DFT results

We ran r2SCAN+U on the (110) surface of ZrVO4 (space group C2/m) (ending in O over O and V) and found that its outward relaxation of surface O atoms relative to the slab center is 0.04 Å. We ran HSE06 on a (001) slab of CaHfO7Si2 (space group No. 5) (half a plane of O termination above Si, from the bulk band edges) and found that its VBM depth below vacuum is 11.45 eV. We ran r²SCAN on a (010) slab of C5NbZr5 (space group No. 12) (C5NbZr5 termination above C5NbZr5) and found that its mean tensile surface stress (τ11 + τ22)/2 is 2.7 N/m. When the H_{i} defect in HgS2Zn (space group No. 31) is calculated with DD-RSH-CAM, the (+/0) donor level above the valence band is 1.88 eV and the (+/0) donor level below the conduction band is 0.01 eV. We ran r²SCAN on a (103) slab of La2O2Pt (space group No. 139) (O termination above La) and found that its outward relaxation of surface O atoms relative to the slab center is 0.16 Å. When Cu_{Ga}-O_{As} in AsGa is calculated with HSE06 (remark: shallow levels aren't counted), the max. stable charge state is 0 e and the lowest stable net charge is -1 e. We ran r²SCAN on the random-alloy phase of Au0.508Pd0.492 (space group No. 225) and found that its mean atomic volume is 16.2 Å³/atom. We ran r2SCAN+U on a (101) slab of CrFMoO4 (space group No. 129) (half a plane of Cr2O4 termination above Mo) and found that its empty surface state depth below EC is 0.93 eV and its mean tensile surface stress (τ11 + τ22)/2 is 0.4 N/m. When the Cl_{O} defect in O4PdS (space group No. 15) (site 8f at 0.01 0.22 0.09) is calculated with r2SCAN with HSE06 band edges, the PL FWHM (300 K, hole capture, initial charge 0) is 0.52 eV. When a (10-10) slab of CdEuSn (space group No. 186) (half a plane of Eu termination above CdSn) is calculated with r²SCAN, the outward relaxation of surface Eu atoms relative to the slab center is -0.23 Å. We ran r²SCAN on B1 CNb and found that its distance between the nearest niobium and carbon atoms is 2.24 Å. We ran r²SCAN on the (100) surface of Sc4ZrO (space group C2/c) (ending in half a plane of Sc over O) and found that its work function φ is 2.81 eV. When the (201) surface of Na2Ba2B10O17(OH)2 (space group C2) (ending in half a plane of Na2O2 over B) is calculated with r²SCAN, the surface energy γ̄ (mean of top and bottom surfaces) is 0.67 J/m^2, the height of occupied surface states above the valence-band maximum (VBM) is 0.29 eV and the isotropic part of the mean tensile surface stress is -0.2 N/m. We ran r²SCAN on a dilute S solute in MoGe2 (space group Pnma) (remark: it replaces Ge; with a chemical potential of -0.14 eV for the replaced atom) and found that its solution enthalpy referenced to the pure solute element is 0.39 eV. When the random-alloy phase of SiSSe (space group No. 72) is calculated with HSE06, the energy gap Eg from the VBM to the CB valley at k ≈ (0, 1, 0.17) is 3.14 eV. When the random-alloy phase of Ti0.242Sn0.758Se2 (space group No. 164) is calculated with r2SCAN+rVV10, the E_mix is 36.2 meV/atom, the regular solution parameter Ω is 0.591 eV per shared site, the density is 5.62 g/cm3 and the excess volume relative to Vegard's law is 1.2 %.